Calculated properties

## a Si dangling bond (backed by three Si) near the interface of HfO2 on Si(001), 0.7 Å into the Si from interface 2, the lower (001) face of Si against HfO2, total charge 0, reaction: Si• + H2O → Si-OH + H
r²SCAN results
remark: one path at one site in one model; the released atom ends up bonded, not free; an end point may not be fully relaxed; the path dips below its end; not checked against measurements
energy of reaction (final minus initial state): -0.37 eV

## regular Al-O bond near the interface of Al2O3 on GaN(0001), 1.6 Å into the amorphous Al2O3 from interface 1, the Ga face, (0001), of GaN against Al2O3, total charge 0, reaction: among the atoms of Al-O + HF, a step that breaks O-Al, Al-O and O-Al and forms Ga-O, O-Al, O-Al, O-Al, Al-O and Al-F
RPBE results
remark: one path at one site in one model; not checked against measurements
energy of reaction (final minus initial state): -0.15 eV

## Si dangling bond back-bonded to two O atoms and one Si atom near the SiO2/Si0.75Ge0.25(110) interface (Si0.75Ge0.25 strained to Si), 1.4 Å into the amorphous SiO2 from interface 1, total charge 0, reaction: Si-H → H in one of that atom's back bonds
r²SCAN results
remark: one path at one site in one model; the bonds that change differ from those named; the same calculation in HSE06 missed its lab check
energy of reaction (final minus initial state): 1.75 eV

## an N vacancy near the interface of Si2N2O on Si(001), 0.4 Å into the amorphous Si2N2O from interface 1, total charge +1, reaction: among the atoms of the N vacancy + H2, a step that breaks Si-Si and H-H and forms Si-H, Si-H and Si-H
HSE results
remark: one path at one site in one model; the H2 is bound to the site; not checked against measurements
energy of reaction (final minus initial state): -1.83 eV

## near-interface Si dangling-bond defect (two Ge neighbors, one Si neighbor) in HfO2/SiO2/strained Si0.75Ge0.25(001) (lattice-matched in plane to Si), 0.6 Å into the Si0.75Ge0.25 from interface 4, the lower (001) face of Si0.75Ge0.25 against SiO2, total charge 0, reaction: Si• + HCl → Si-Cl + H
r²SCAN results
remark: one path at one site in one model; the released atom ends up bonded, not free; not checked against measurements
energy of reaction (final minus initial state): -0.44 eV

## V_N near the interfaces of Si3N4 on polar-terminated GaN, 6.0 Å into the GaN from interface 2, the N face, (000-1), of GaN against Si3N4, total charge +1, reaction: the N vacancy + H2 → 2 H on its cations
r²SCAN results
remark: one path at one site in one model; the H2 is bound to the site; not checked against measurements
energy of reaction (final minus initial state): -1.86 eV

## regular gallium-oxygen bond near the interface of amorphous Al2O3 on amorphous InGaZnO4, 2.3 Å into the amorphous InGaZnO4 from interface 1, total charge 0, reaction: among the atoms of Ga-O + HF, a step that breaks Ga-O and O-H and forms O-H
HISS results
remark: one path at one site in one model; not checked against measurements
energy of reaction (final minus initial state): -0.34 eV

## Si3≡C• dangling bond near the Al2O3/4H-SiC(0001) interface, 1.0 Å into the 4H-SiC from interface 2, the C face, (000-1), of 4H-SiC against Al2O3, total charge 0, reaction: among the atoms of C• + H2, a step that breaks C-H and Al-H and forms C-H, Al-H and Al-H
RPBE results
remark: one path at one site in one model; an end point may not be fully relaxed; the path dips below its start; the same calculation in HSE06 missed its lab check
energy of reaction (final minus initial state): -0.67 eV